{"compound": "hexagonal wurtzite Al0.67Sc0.33N(0001) slab between the Ti-terminated (111) surfaces of two TiN electrodes shorted together", "system": "8 cation planes thick, ordered alloy with zigzag chains of the rarer cation, rock-salt TiN strained to fit the film, abrupt single-domain model, polarized from bottom to top, with one added H atom in the layer of cation plane 3 from the bottom, one per 55 Å², neutral cell", "method": "PBEsol with a finer k-mesh on r2SCAN+rVV10 geometries", "remark": "not checked against measurements; the electrode is strained by up to 5.6%", "raw formation energy of an added H atom with respect to H2 at 0 K [eV]": 1.42}